Simulation summary

At the phonons alone in PBEsol, at 300 K level, Ni3In2Sb (P-6m2) shows a 300 K mean free path of conduction electrons of 16.5 nm.